Computed values

According to r2SCAN meta-GGA, RuSi [Pm-3m] (triaxial tension, σ$_{1}$ = σ$_{2}$ = σ$_{3}$) has a triaxial modulus 3B (three times the bulk modulus) of 834 GPa.